First-principles data

Calculations on Ge₂Sb₂SeS₄ (space group Cm) with hybrid DFT (HSE06) (remark: doubtful: it includes the strain energy of another functional's geometry) yield a ΔE_mix vs. Cm Ge₂Sb₂Se₅ and Cm Ge₂Sb₂S₅ of 8.806 meV per atom.